DFT (PBEsol) predicts that orthorhombic AuAsF4 (space group Pmn21, no. 31) (using the AgAsF4 cell parameters) (remark: doubtful) has a hole mass (harmonic mean over directions) of 2.204 m_e.

HSE06 hybrid DFT gives rhombohedral BaMgSn2O6 (space group R3, no. 146) (remark: doubtful: two programs disagree under PBEsol) a hole mass (harmonic mean over directions) of 2.618 m_e.